| Formula | Space group | Case | Functional | Remark | Result |
|---|---|---|---|---|---|
| rhombohedral S | R-3 | +0.75% biaxial strain in the (0001) plane | HSE06+D3 | doubtful | electron effective mass m* 1.29 m₀ |
| Ru4RhNi intermetallic | P3m1 | - | r2SCAN+rVV10 | - | enthalpy of formation 0.07 eV per atom |
| CeYCu4In2 intermetallic | P4/mmm | - | MACE-MPA-0 (machine-learned potential) | - | B_0 86 GPa |
| Zr2TiCo2Si3 (zirconium titanium cobalt silicide) | Cmc21 | +2% biaxial strain in (001), no Poisson relaxation | HSE06 hybrid DFT | - | calculated electronic band gap 0.00 eV |
| C9H4Cl3IO | P-1 | - | N12 | - | electron effective mass m* 2.65 m₀ |
| HfRhGa intermetallic | P-62m | - | DFT (PBEsol) | doubtful | density of states N(E) averaged over approximately E_F ± 0.2 eV 0.607 states/eV per atom |
| Na2MnF6 (sodium manganese fluoride) | C2/m | cell parameters taken from Ag2MnF6 | r2SCAN meta-GGA | - | total magnetic moment per atom 0.33 μB per atom |
| LaFI2 | P63/mmc | - | r2SCAN+D3(BJ) | - | average volume per atom 31.2 Å3/atom |
| CaSn2Te3 (calcium tin telluride) | P-3m1 | - | r2SCAN meta-GGA | - | average volume per atom 32.9 Å3/atom |
| ZrPt2In intermetallic | Pm-3m | - | HSE06 hybrid DFT | - | calculated electronic band gap 0.00 eV |
| CaZnO2 (calcium zinc oxide) | Pmmn | -1.2% (001) biaxial strain | HSE06@PBE | - | calculated lowest direct bandgap 4.773 eV |
| BaIrSn intermetallic | P4/nmm | - | DFT (PBEsol) | - | average volume per atom 27.4 Å3/atom |
| HfTiVTe6 (hafnium titanium vanadium telluride) | P3m1 | -1.6% (0001) biaxial strain | r2SCAN+D3(BJ) | - | lattice parameter along the a axis 3.766 Å; c-axis lattice parameter 19.86 Å; theoretical density 7.100 g/cm³; nearest-neighbor distance averaged over all atoms 2.775 Å; minimum first-shell distance around Te 2.721 Å; longest Te bond length in the first coordination shell 2.844 Å |
| Mg2Cd3S3Te2 | R3m | - | DFT (PBEsol) | - | average volume per atom 27.6 Å3/atom |
| In5GaP3Sb3 | P3m1 | +2.4% uniaxial strain along [0001] | r2SCAN meta-GGA | - | mean lateral strain ε_lat -0.499 % |
| Nb6MoMn intermetallic | Pmmm | - | r2SCAN meta-GGA | - | average volume per atom 16.7 Å3/atom |
| Co2WSi2 (cobalt tungsten silicide) | I4/mmm | - | PBEsol+SOC | - | density of states N(E) averaged over approximately E_F ± 0.2 eV 0.760 states/eV per atom |
| Pb2Cd3SnS6 (lead cadmium tin sulfide) | P3m1 | - | r2SCAN meta-GGA | - | enthalpy of formation -0.63 eV per atom |
| ordered Tl2Se2.5Te0.5 | I4/m | pressurized to 1.5 GPa | DFT (PBEsol) | - | density of states N(E) averaged over approximately E_F ± 0.2 eV 0.528 states/eV per atom |
| MgVRh2 intermetallic | Fm-3m | - | DFT (PBEsol) | - | calculated electronic band gap 0.00 eV |
| Sc2CoAl intermetallic | P4/mmm | - | MACE-MPA-0 (machine-learned potential) | - | VRH shear modulus G 48.20 GPa; Young's modulus E in the Hill approximation 122.5 GPa; elastic stiffness c11 145.3 GPa; elastic stiffness c12 60.27 GPa; elastic stiffness c13 68.70 GPa; elastic stiffness c33 119.2 GPa |
| LaCoIn6 intermetallic | P4/mmm | - | BEEF-vdW | - | enthalpy of formation -0.10 eV per atom |
| 1T-VTe2 | P-3m1 | +1.5% (0001) biaxial strain | rev-vdW-DF2 | - | orbital magnetic moment of the most magnetic element -0.013 μ_B; strain energy E_s 1.958 meV per atom; direction-averaged in-plane stress σ_ip (positive for tension) 0.679 GPa |
| Sr2BiSbO6 | R-3 | at 12 GPa | HSE06 hybrid DFT | doubtful | electron effective mass m* 0.79 m₀ |